{"compound": "lone copper adatom at a B step on Cu(111) whose edge has indium in every second site", "method": "transition-state theory on r²SCAN+rVV10", "remark": "this method missed its lab check on barriers; the adatom is metastable, as it's lower once it enters or rearranges the surface; the added element's arrangement is assumed", "rate per path of hopping along the step's foot (25 °C) [s⁻¹]": 1.4e+06, "rate per path of hopping along the step's foot (100 °C) [s⁻¹]": 2.5e+07, "rate per path of hopping along the step's foot (250 °C) [s⁻¹]": 7.1e+08, "rate per path of hopping along the step's foot (400 °C) [s⁻¹]": 4.5e+09}
{"compound": "single iridium adatom at a close-packed step of Mo(110)", "method": "transition-state theory on PBEsol with r²SCAN+rVV10's prefactor", "remark": "the same calculation in r2SCAN+rVV10 missed its lab check on barriers", "rate per path of hopping along the step's foot (25 °C) [s⁻¹]": 8.5, "rate per path of hopping along the step's foot (100 °C) [s⁻¹]": 1600, "rate per path of hopping along the step's foot (250 °C) [s⁻¹]": 650000, "rate per path of hopping along the step's foot (400 °C) [s⁻¹]": 1.8e+07}
{"compound": "lone rhodium adatom at an A step on Rh(111) whose edge has tin in every second site", "method": "transition-state theory on r²SCAN+rVV10 with PBEsol's prefactor", "remark": "this method missed its lab check on barriers; the slab's magnetism may be an artefact; the added element's arrangement is assumed", "rate per path of hopping along the step's foot (25 °C) [s⁻¹]": 34, "rate per path of hopping along the step's foot (100 °C) [s⁻¹]": 5800, "rate per path of hopping along the step's foot (250 °C) [s⁻¹]": 2e+06, "rate per path of hopping along the step's foot (400 °C) [s⁻¹]": 5.1e+07}